Q: What does HSE06 on r2SCAN geometries give for a Ga atom (with a share of the trapped electrons; neighbours O at 1.90, 1.90 and 1.91 Å; nearest metal Zn at 2.49 Å; 1.42 Å from the defect) at an O vacancy (charge 0; the missing O was bonded to 2 Ga and 2 Zn; nearest metals Ga at 1.4 Å, Zn at 1.6 Å, Zn at 2.3 Å, Ga at 2.4 Å and Zn at 3.5 Å) in a-InGaZnO4 (remark: such values missed their lab check; a learned potential made the glass)?
A: The ⁷¹Ga QCC (C_Q) is -16.6 MHz and the electric field gradient asymmetry parameter is 0.77.

Task: estimate the HSE06 on r2SCAN geometries result for a Ga atom (bonded to 4 O; 2.36 Å from the defect) at interstitial H (charge +1; as a hydroxyl; nearest metals Zn at 2.3 Å, Ga at 2.4 Å, Zn at 2.6 Å, Zn at 2.8 Å and Ga at 3.1 Å) in amorphous oxide of Ga and Zn in the atomic ratio 2:1 (remark: such values missed their lab check; a learned potential made the glass).
Answer: ⁷¹Ga QCC (C_Q) 17.5 MHz